Computed values

At the vdW-DF level, Ge on the In site (Ge$_\text{In}$) in In$_2$BaSb (P4mm) (1 of 16 replaced) shows an electronic DOS in a window of about ±0.4 eV centered on the Fermi energy of 0.333 states/eV per atom.

According to optB86b-vdW, Zn substituting for Al in Co3Al3Si4 (Im-3m) (1 in 12) has an electronic DOS in a window of about ±0.4 eV centered on the Fermi energy of 0.292 states/eV per atom.

At the MS-B86bl level, a neutral Al interstitial (Al$_\text{i}$) in AlTi (P3m1) (40 atoms per supercell) shows an electronic DOS in a window of about ±0.4 eV centered on the Fermi energy of 0.799 states/eV per atom.

According to HSE, Pd$_7$Y (Fm$\bar{3}$m) (remark: doubtful) has an electronic DOS in a window of about ±0.4 eV centered on the Fermi energy of 0.736 states/eV per atom.

According to HSE, Bi$_2$InSe$_4$ (Pbam) has an electronic DOS in a window of about ±0.4 eV centered on the Fermi energy of 0.237 states/eV per atom.

According to r²SCAN, Mo4RuPt2Ni (Amm2) has an electronic DOS in a window of about ±0.4 eV centered on the Fermi energy of 0.907 states/eV per atom.

According to r2SCAN+SOC, GaTi$_2$ (I4/mmm) has an electronic DOS in a window of about ±0.4 eV centered on the Fermi energy of 0.653 states/eV per atom.

At the GGA-PBEsol level, Zr2CoNi3Ge3 (Amm2) shows an electronic DOS in a window of about ±0.4 eV centered on the Fermi energy of 0.672 states/eV per atom.

According to HSE06+D3(BJ), Bi on the Te site (Bi$_\text{Te}$) in ZrTe$_2$ (C2/m) (1 of 24 replaced) has an electronic DOS in a window of about ±0.4 eV centered on the Fermi energy of 0.249 states/eV per atom.

According to EV93, ZnCoY$_2$ (Fm$\bar{3}$m) has an electronic DOS in a window of about ±0.4 eV centered on the Fermi energy of 0.748 states/eV per atom.

According to HSE, a neutral missing Ti atom (V$_\text{Ti}$) (site 2 of 4) in Ta$_2$Ti$_8$C$_5$ (P$\bar{1}$) (30 atoms per supercell) has an electronic DOS in a window of about ±0.4 eV centered on the Fermi energy of 0.425 states/eV per atom.

According to r²SCAN, Mg on the Sc site (Mg$_\text{Sc}$) (14-fold site) in Ru$_4$VSc$_3$ (P4/mmm) (1 of 12 replaced) has an electronic DOS in a window of about ±0.4 eV centered on the Fermi energy of 0.587 states/eV per atom.

At the r²SCAN level, a neutral missing Al atom (V$_\text{Al}$) in AlTi$_2$ (P$\bar{6}$2m) (36 atoms per supercell) shows an electronic DOS in a window of about ±0.4 eV centered on the Fermi energy of 0.853 states/eV per atom.

At the SCAN+rVV10 level, PbPd$_3$ (R$\bar{3}$m) shows an electronic DOS in a window of about ±0.4 eV centered on the Fermi energy of 0.443 states/eV per atom.

At the rev-vdW-DF2 level, SnAuAg$_2$ (P4/mmm) shows an electronic DOS in a window of about ±0.4 eV centered on the Fermi energy of 0.310 states/eV per atom.

According to r²SCAN, a neutral Te vacancy (site 3 of 4) in Ba2GeTe5 (Cm) (32-atom cell) has an electronic DOS in a window of about ±0.4 eV centered on the Fermi energy of 0.112 states/eV per atom.

At the optB86b-vdW level, CuSr$_2$ (I4/mcm) shows an electronic DOS in a window of about ±0.4 eV centered on the Fermi energy of 0.829 states/eV per atom.

According to HSE, Ga$_3$In$_5$ (Fmmm) has an electronic DOS in a window of about ±0.4 eV centered on the Fermi energy of 0.396 states/eV per atom.

According to LDA, CaMgTl2Al (F222) has an electronic DOS in a window of about ±0.4 eV centered on the Fermi energy of 0.318 states/eV per atom.

According to GGA-PBEsol, Ti on the Zr site (Ti$_\text{Zr}$) (site 2 of 3) in Al$_2$W$_3$Zr$_3$C$_4$ (P3m1) (1 of 12 replaced) has an electronic DOS in a window of about ±0.4 eV centered on the Fermi energy of 0.414 states/eV per atom.

At the HSE level, ScY$_7$Si$_8$ (C2/m) (far configuration) shows an electronic DOS in a window of about ±0.4 eV centered on the Fermi energy of 0.409 states/eV per atom.

At the vdW-DF2 level, a neutral interstitial C atom (C$_\text{i}$) in NiPt$_4$RuGe$_4$ (Amm2) (30 atoms per supercell) shows an electronic DOS in a window of about ±0.4 eV centered on the Fermi energy of 0.461 states/eV per atom.

At the HSE level, Zn on the Ga site (Zn$_\text{Ga}$) in Al$_2$GaZr (I4/mmm) (1 of 9 replaced) shows an electronic DOS in a window of about ±0.4 eV centered on the Fermi energy of 0.274 states/eV per atom.

At the HSE level, Hf$_6$Sc$_9$As$_2$N$_{10}$ (Cm) (near pair) shows an electronic DOS in a window of about ±0.4 eV centered on the Fermi energy of 0.265 states/eV per atom.